native oxide of tungsten, modeled as amorphous WO$_{3}$ with 4.1 OH per nm², reaction pyridine → C5H5N(H)* (in which the surface's O-H bond parts, with what it took from the surface in brackets), supercell area 1.46 nm², p$_{gas}$ = 10 Pa; transition-state theory on HSE06-D3(BJ)//r2SCAN+rVV10 (remark: r2SCAN+rVV10 missed its lab check on sticking probabilities; no saddle was found; one patch of a glass that a learned potential made); log10 of the gross forward rate per site in s⁻¹ at 250 °C, not corrected for the reverse reaction: 4.4
bare monoclinic HfO2(-111), surface O atom (bonded to Hf, and to Hf of the adsorbate; 0.4 Å above the adsorbate-free surface's top heavy atom) beside the adsorbed product of the step HfCl3* → HfCl2* + Cl* (earlier: HfCl4 dissociates at its bond to Cl), coverage 0.76 per nm²; r2SCAN on r2SCAN+rVV10 geometries (remark: the product may have lower forms); initial-state Bader charge of O (no core hole): -1.21 e; Bader charge of O with the core hole (hole charge included): -0.73 e
α-Al$_{2}$O$_{3}$, complex formed by Al-site C and Al-site Zn (C$_{Al}$–Zn$_{Al}$), charge 0, atom: C with 3 O at 1.28 to 1.32 Å, part of the defect; r2SCAN ΔSCF (remark: such values missed their lab check; less sure, as charge may have moved towards the hole); C 1s binding energy minus that of carbon substituting for aluminum in charge state +1: -0.50 eV; C 1s XPS shift due to final-state effects (referenced to carbon substituting for aluminum in the +1 charge state): 0.00 eV
the reaction RuF* → Ru* + F* on Ru(0001) precovered with 11.8 O per nm², 1.02 nm² cell; harmonic transition-state theory on optB88-vdW//rev-vdW-DF2 (remark: the same calculation in rev-vdW-DF2 missed its lab check on clean surfaces' barriers); log10 of the forward rate constant in s⁻¹ at 200 °C: 1.1; log10 of the forward rate constant in s⁻¹ at 300 °C: 3.2; log10 of the forward rate constant in s⁻¹ at 400 °C: 4.7
molecule of N$_{2}$ occupying an interstice in an amorphous oxide of In and Zn in the atomic ratio 5:1, cavity-adjacent site, molecular η¹-N$_{2}$ when q = 0, terminal N not metal-coordinated, bound N at r(In–N) = 2.56 Å, E$_{C}$ − E$_{F}$ = 0, relative to N$_{2}$(g); HISS (remark: a learned potential made the glass; not checked against measurements; without dispersion; one site in one model); defect formation energy E^f[X^q] for q = 0: 1.13 eV
amorphous In-Ga-Zn oxide (In:Ga:Zn = 3:1:2), O atom (bonded to 2 Ga and 1 Zn at 1.88 to 2.07 Å), defect-free, quenched sample 4; LAK on r2SCAN geometries (remark: such values missed their lab check; a learned potential made the glass); ¹⁷O quadrupole coupling constant (C_Q): 3.89 MHz
NH$_{2}$-terminated α-cristobalite SiO$_{2}$(101) (4.9 groups per nm²), reaction N-H* + SiCl4 → N-SiCl3* + HCl (first ligand exchange), slab area 1.63 nm² per cell; r2SCAN+rVV10 (remark: not checked against measurements; the surface is metastable, as it has a lower form); adsorption energy prior to reaction (negative values indicate binding): -0.42 eV; overall reaction energy ΔE (isolated reactants → isolated products): -0.09 eV; overall reaction energy at the most favourable site found (isolated reactants → isolated products): -0.20 eV; ΔE (separated reactants → adsorbed products, before desorption): -0.32 eV; desorption energy E$_{des}$ of the gaseous product: 0.23 eV
amorphous multicomponent oxide with In, Ga and Zn cations in a mole ratio of 2:1:2, O atom (bonded to 2 In, 1 Ga and 1 Zn; 3.11 Å from the defect) at an O vacancy (charge 0; the missing O was bonded to 3 In and 1 Ga; nearest metals Ga at 1.6 Å, In at 1.9 Å, In at 2.4 Å, In at 2.4 Å and Ga at 3.5 Å); HSE06 on r2SCAN geometries (remark: such values missed their lab check; a learned potential made the glass); ¹⁷O quadrupole coupling constant (C_Q): -3.33 MHz
bare Mo(110), inhibitor layer of HCOOH (bound by HCOOH → CHO2* + ½ H2), 1.54 nm² cell, 0.7 molecules per nm²; r2SCAN+rVV10; average O-Mo bond length to the surface: 2.16 Å; average C-Mo bond length to the surface: 2.42 Å; average total Bader charge of the largest chemisorbed fragment of a molecule: -1.32 e; Δμ$_{z}$ of the cell relative to the uninhibited surface, with z along the outward normal and positive meaning positive end outward: 0.11 e Å
otherwise hydrogen-terminated 4H-SiC(000-1) surface with steps one bilayer high, reaction H(g) + CH3* → CH2* + H2(g) (abstraction by a radical) at a surface Si atom at a step's edge, H bonded to a neighbouring Si, A = 2.62 nm² per cell; transition-state theory on ωB97M-V//r2SCAN+rVV10 (remark: r2SCAN+rVV10 missed its lab check on barriers; a barrierless path may exist); log10 of the reaction rate per free site in s⁻¹ from the gas at 1 Torr and 1100 °C: 4.1; log10 of the reaction rate per free site in s⁻¹ from the gas at 1 Torr and 1350 °C: 4.3; log10 of the reaction rate per free site in s⁻¹ from the gas at 1 Torr and 1600 °C: 4.5
iPr-amd adsorbed on Al/Co-terminated CoAl(110), iPr-amd: N,N'-diisopropylacetamidinate; rev-vdW-DF2; total net Bader charge summed over the adsorbate atoms: -1.22 e; ΔΦ (after minus before adsorption) at one adsorbate per 1.6 nm²: -0.89 eV; harmonic ν$_{max}$ of the adsorbate: 3072 1/cm
intermediate in the aqueous cleavage of the Si-O bond of Si(OH)3-OH by HCl, 3 further explicit waters, etchant at 1 mol/L, its parts already together, associative path; at this point: adduct; B3LYP-D4/C-PCM; length of the Si–O bond to the leaving group: 1.803 Å; length of the new Si-Cl bond: 2.412 Å; new bond–leaving group bond angle: 179 °